Calculated properties

formula, space group, system, method, result
(110)-oriented B2 PtAl surface, -, 10.8 Å film, r²SCAN, average nearest-neighbour interatomic distance 2.590 angstrom; film thickness (nucleus to nucleus) 8.735 angstrom; shortest interatomic distance 2.535 angstrom
TaNi2P2 (tantalum nickel phosphide), -, "(11-20)-oriented slab, about 15 Å thick (on the ordered crystal's own axes), with Ru for the outermost Ni", GGA-PBEsol, average nearest-neighbour interatomic distance 2.247 angstrom; thickness d from the bottommost to the topmost atom 13.11 angstrom; distance from a substituent to the closest unsubstituted atom of the slab 2.212 angstrom
TiNb2C2 (titanium niobium carbide), "C2/c, no. 15", "(110) surface plane, 4.4 Å film", r²SCAN, average nearest-neighbour interatomic distance 2.074 angstrom; film thickness (nucleus to nucleus) 3.532 angstrom; shortest interatomic distance 2.007 angstrom
CaY2Te3, P-3m1, "(11-20) surface, 4.4 Å film", r²SCAN, average nearest-neighbour interatomic distance 2.973 angstrom; film thickness (nucleus to nucleus) 3.161 angstrom; shortest interatomic distance 2.964 angstrom
Ba6PtS5, C2/m, "(010) surface, 13.4 Å film", HSE, average nearest-neighbour interatomic distance 3.070 angstrom; film thickness (nucleus to nucleus) 11.08 angstrom; shortest interatomic distance 3.035 angstrom
Hf4ZrSe10 (hafnium zirconium selenide), "C2/m, no. 12", "nanosheet, 1 layer", r²SCAN+D3(BJ), average nearest-neighbour interatomic distance 2.667 angstrom; thickness d from the bottommost to the topmost atom 3.119 angstrom; lattice constant a 6.511 angstrom; length of lattice vector b 18.80 angstrom
CaLaRh4In2 intermetallic, "P-6m2, no. 187", "(11-20) surface plane, 6.8 Å film", r²SCAN, average nearest-neighbour interatomic distance 2.669 angstrom; film thickness (nucleus to nucleus) 5.169 angstrom; shortest interatomic distance 2.540 angstrom
Co2Ag intermetallic, "P-3m1, no. 164", "(10-10) surface plane, 4.5 Å film", r²SCAN, average nearest-neighbour interatomic distance 2.443 angstrom; film thickness (nucleus to nucleus) 2.934 angstrom; shortest interatomic distance 2.336 angstrom